We ran r2SCAN on CuAsO4 [P42/m] and found that its density is 4.28 g/cm³, its energy above competing phases is 111 meV/atom and its cohesive energy is 3.93 eV/atom.

When EuPdBi [Pnma] is calculated with r2SCAN, the density is 10.23 g/cm³, the energy above competing phases is -83 meV/atom, the cohesive energy is 3.73 eV/atom and the states at Fermi level is 0.79 per eV per atom.

We ran PBE on YFe$_3$Ir$_2$ [P6/mmm] and found that its density is 11.18 g/cm³, its energy above competing phases is 178 meV/atom, its cohesive energy is 5.82 eV/atom and its states at Fermi level is 1.06 per eV per atom.

When ilmenite-type manganese metagermanate [R$\bar{3}$] is calculated with r2SCAN+U+rVV10, the density is 5.61 g/cm³ and the energy above competing phases is -18 meV/atom. In the lab, MnGeO3 (orthopyroxene, Pbca) shows a density of 4.777 g/cm³ (calculated from lattice constants, X-ray diffraction).

When Ag$_2$Sr$_3$O$_4$Br$_2$ [I4/mmm] is calculated with rev-vdW-DF2, the density is 5.75 g/cm³, the energy above competing phases is -9 meV/atom and the states at Fermi level is 0.13 per eV per atom.

When B35 CoSn is calculated with r2SCAN, the density is 8.85 g/cm³.

When Si7H10 [R3] is calculated with r2SCAN, the density is 1.14 g/cm³, the energy above competing phases is 60 meV/atom and the cohesive energy is 3.24 eV/atom.

We ran PBE on Li$_5$CdGeBi [R3m] and found that its density is 4.93 g/cm³, its energy above competing phases is 18 meV/atom, its cohesive energy is 2.28 eV/atom and its states at Fermi level is 0.04 per eV per atom.